| formula | symmetry | method | volume [Å³ per atom] |
|---|---|---|---|
| rhombohedral TiSiC2 | R3m, no. 160 | PET-MAD-S 1.6+D3(BJ) (machine-learned potential) | 11.5 |